Computed values

Q: What does DFT (PBEsol) give for Bi(Mg) in MgSc₂Se₄ (space group I4₁/amd) (on 1 of 4 sublattice sites)?
A: The lattice parameter a is 7.944 Å, the lattice parameter c is 11.10 Å, the ⟨dNN⟩ (dopant site, 4-fold coordination) is 2.753 Å and the lattice volume change on a per-atom basis is 2.507 %.

Task: estimate the DFT (PBE) result for P(O) (next to 3 Mg and 1 Zn) in ordered Mg₀.₅Zn₀.₅O (space group R3m) (in-plane biaxial strain of +3%, (0001) orientation (pseudocubic {111}), 1-in-14 substitution).
Answer: lattice parameter a 3.369 Å, lattice parameter c 16.03 Å, ⟨dNN⟩ (dopant site, 4-fold coordination) 2.395 Å and lattice volume change on a per-atom basis 2.994 %

Task: estimate the DFT (r2SCAN) result for ordered Na₀.₂₅Li₀.₇₅H (space group Pm3̄m).
Answer: lattice parameter a 4.273 Å

Q: What does DFT (r2SCAN) give for Si(Ga) in BaGa₂H₂ (space group P3̄m1) (on 1 of 12 sublattice sites)?
A: The lattice parameter a is 4.491 Å, the lattice parameter c is 4.964 Å and the lattice volume change on a per-atom basis is -0.861 %.

Task: estimate the DFT (r2SCAN) result for Sn substituting for Al in fluorite-type Al2Cu (space group Fm-3m) (1 in 16).
Answer: lattice parameter a 5.769 Å, ⟨dNN⟩ (dopant site, 4-fold coordination) 2.557 Å and lattice volume change on a per-atom basis 1.952 %

Task: estimate the DFT (PBEsol) result for an ultrathin sheet of BiSbS₂Te.
Answer: lattice parameter a 4.050 Å, average nearest-neighbor distance 2.789 Å, height difference Δz between the highest and lowest atoms 6.970 Å and average distance between S and its 3 nearest neighbours 2.708 Å

Q: What does DFT (r2SCAN) give for Ti₇CN₆ (space group R3̄m)?
A: The lattice parameter a is 3.002 Å and the lattice parameter c is 51.48 Å.

Q: What does DFT (r2SCAN) give for Bi(Nb) (site 2 of 2) in ordered Ta₀.₂₅Nb₀.₇₅N (space group Imm2) (6.67% Bi-doped)?
A: The lattice parameter a is 2.984 Å, the lattice constant b is 11.28 Å, the lattice parameter c is 5.174 Å, the ⟨dNN⟩ (dopant site, 6-fold coordination) is 2.424 Å and the lattice volume change on a per-atom basis is 2.271 %.